{"compound": "LiAlB14", "space_group": "Imma", "method": "HSE06+SOC", "undoped conductivity over relaxation time (a, 900 K) [×10¹⁸ per Ω m s]": 6.2e-05, "undoped conductivity over relaxation time (b, 900 K) [×10¹⁸ per Ω m s]": 6e-05, "undoped conductivity over relaxation time (c, 900 K) [×10¹⁸ per Ω m s]": 3.1e-05}
{"compound": "CdS", "space_group": "R3m", "experiment": "CdS (wurtzite, P63mc): Debye temperature 215 K (calorimetric, low-temperature limit)", "method": "r²SCAN+rVV10", "highest phonon frequency [cm-1]": 301, "mean phonon frequency [cm-1]": 174, "Debye temperature of the mean phonon frequency [K]": 335, "widest phonon gap [cm-1]": 86, "zero point energy [meV/atom]": 32.4, "isochoric specific heat at 298 K [J/(g K)]": 0.320}
{"compound": "SnBr2 (tin(II) bromide)", "space_group": "Pnma", "method": "r²SCAN+rVV10 and r²SCAN", "electron Frohlich coupling": 3.64, "electron polaron binding [meV]": 66, "mean longitudinal polar phonon [meV]": 17}
{"compound": "MgSe2O5 (magnesium diselenite)", "space_group": "Pbcn", "system": "hole transport", "method": "r²SCAN+SOC", "Seebeck coefficient at 900 K (doping 1e+18 per cm³) [μV/K]": 705, "Seebeck coefficient at 900 K (doping 1e+19 per cm³) [μV/K]": 507, "Seebeck coefficient at 900 K (doping 1e+20 per cm³) [μV/K]": 310, "Seebeck coefficient at 900 K (doping 1e+21 per cm³) [μV/K]": 127}
{"compound": "(NH4)2NaRh(NO2)6", "space_group": "Fm-3", "experiment": "refractive index 1.68", "method": "HSE06", "electronic permittivity": 2.83, "refractive index": 1.68, "birefringence": 0.000, "reflectance below the gap": 0.065, "electronic polarisability [Å³ per formula unit]": 26.2}
{"compound": "RbAl(NH2)4", "space_group": "P4/n", "method": "r²SCAN+rVV10 and r²SCAN", "strongest infrared line [cm-1]": 3545, "strongest infrared line's intensity [km/mol]": 576, "total infrared intensity [km/mol]": 4003, "highest polar longitudinal frequency [cm-1]": 3551}
{"compound": "SrAl2Si2O8", "space_group": "P-3c1", "experiment": "SrAl2Si2O8 (phase not stated): refractive index 1.574 (at 589 nm, least principal value, synthetic fibres, feldspar structure uncertain)", "method": "r2SCAN", "electronic permittivity": 2.47, "ionic permittivity": 3.82, "refractive index": 1.57, "birefringence": 0.007, "reflectance below the gap": 0.050, "electronic polarisability [Å³ per formula unit]": 14.0}
{"compound": "Bi3Mg2Nb3O14", "space_group": "R-3m", "method": "r2SCAN", "remark": "has imaginary modes", "most imaginary phonon frequency [cm-1]": -190, "highest phonon frequency [cm-1]": 866}
{"compound": "BaSbF6", "space_group": "C2/m", "method": "r2SCAN", "highest phonon frequency [cm-1]": 535}
{"compound": "Ca2CuRh3O8", "space_group": "Cm", "system": "at 600 K", "method": "r2SCAN", "median free path (heat carriers) [nm]": 28, "median speed (heat carriers) [km/s]": 2.9, "median lifetime (heat carriers) [ps]": 7.4}
{"compound": "Ca5MnP4", "space_group": "Cm", "system": "at a temperature of 300 K", "method": "r2SCAN", "lattice thermal conductivity within one 100 nm grain (a) [W/(m K)]": 1.0, "lattice thermal conductivity within one 100 nm grain (b) [W/(m K)]": 1.5, "lattice thermal conductivity within one 100 nm grain (c) [W/(m K)]": 0.98}
{"compound": "CaUO4 (calcium uranate)", "space_group": "R-3m", "system": "hole transport", "method": "HSE06+SOC", "Seebeck coefficient at 600 K (doping 1e+18 per cm³) [μV/K]": 846, "Seebeck coefficient at 600 K (doping 1e+19 per cm³) [μV/K]": 647, "Seebeck coefficient at 600 K (doping 1e+20 per cm³) [μV/K]": 449, "Seebeck coefficient at 600 K (doping 1e+21 per cm³) [μV/K]": 250}
{"compound": "CrPSe2S2", "space_group": "C2/m", "system": "at a temperature of 600 K", "method": "r²SCAN+rVV10", "median free path (heat carriers) [nm]": 39, "median speed (heat carriers) [km/s]": 2.5, "median lifetime (heat carriers) [ps]": 15}
{"compound": "pyrochlore Cd2Ru2O7", "method": "r²SCAN and HSE06", "strongest infrared line [cm-1]": 528, "strongest infrared line's intensity [km/mol]": 12886, "total infrared intensity [km/mol]": 27968, "highest polar longitudinal frequency [cm-1]": 762}
{"compound": "CaRhRuO6", "space_group": "P-31c", "method": "r2SCAN", "rms displacement along one axis at 298 K (Ca) [Å]": 0.093, "rms displacement along one axis at 298 K (Rh) [Å]": 0.077, "rms displacement along one axis at 298 K (Ru) [Å]": 0.076, "rms displacement along one axis at 298 K (O) [Å]": 0.095}
{"compound": "Cs2K2TeO5", "space_group": "P42/mnm", "method": "r2SCAN", "remark": "without LO-TO splitting", "top optical phonon [cm⁻¹]": 705}